Crystal & Space group & System & Functional & Remark & Magnetization M [Bohr magnetons per atom] \\
\hline
vanadium dioxide(R) & - & (100) slab, 11.3 Å thin film & PBEsol+U & - & 0.33 \\
Fe4Pt3Pd2 & C2/m, No. 12 & (001) slab, 7.7 Å thin film & BEEF-vdW & - & 1.62 \\
Pb2ZnReO6 & I4/m, No. 87 & - & DFT-PBEsol & - & 0.05 \\
NaNdSe2 & R-3m, No. 166 & (11-20) slab, 4.2 Å thin film & DFT-PBEsol & - & 0.75 \\
ordered GdPd2Si1.5Ge0.5 & Amm2, No. 38 & - & DFT-PBEsol & - & 1.41 \\
NaMnCl3 & R-3 & (10-11) surface, 10.8 Å film & r2SCAN+rVV10 & - & 1.00 \\
Mn2Pt5Zn & - & (100) surface slab, ~8 Å thick ({110} of the parent cubic lattice) & BEEF-vdW & - & 1.11 \\
ordered VSe0.75S1.25 & Cm, No. 8 & - & r2SCAN+D3(BJ) & - & 0.34 \\
Ti3Ag3Au & Cmcm, No. 63 & - & DFT-PBEsol & - & 0.05 \\
ZrMnGe & Pnma, No. 62 & (010) slab, 7.4 Å thin film & SCAN+rVV10 & - & 0.94 \\
Nb2RuCo3 & P63/mmc, No. 194 & (10-10) slab, 8.2 Å thin film & DFT-PBEsol & - & 0.00 \\
CaCu3Ge4O12 & Im-3 & - & DFT-PBEsol & - & 0.15 \\
zircon-type ytterbium orthovanadate & - & (110) slab, 4.9 Å thin film & DFT-r2SCAN & 4f moments left out & 0.00 \\
V2Ti2O7 & P-1, No. 2 & (010) slab, 5.0 Å thin film & DFT (LDA) & - & 0.36 \\
AuCoF6 & P-1, No. 2 & - & rMS-RPBEl & - & 0.50 \\
Cs4RuO4 & I4/m, No. 87 & (001) slab, 5.9 Å thin film & HSEsol & not the ground state & 0.22 \\
D03 Fe3Ge & - & (110) slab, 6.0 Å thin film & DFT-PBEsol & - & 1.60 \\
Mn4ZnGaC2 & P-6m2, No. 187 & (11-20) slab, 5.7 Å thin film & DFT-PBEsol & - & 1.01 \\
NiGaO3 & R-3, No. 148 & (110) slab, 8.0 Å thin film & DFT-PBEsol & - & 0.20 \\
Mn2AlSi & P4/mmm, No. 123 & (110) slab, 8.1 Å thin film & r2SCAN+rVV10 & - & 1.27 \\
UCrO4 & P21/c, No. 14 & - & PBEsol+U & - & 0.67 \\
MnS6F2 & C2/m, No. 12 & isolated sheet, 2-layer-thick film & r2SCAN+rVV10 & not the ground state & 0.56 \\
RhMn3Te8 & R-3m, No. 166 & isolated sheet, layer count 1 & DFT-PBEsol & - & 0.72 \\
HfCrP & Pnma, No. 62 & - & DFT-HSE06 & - & 0.98 \\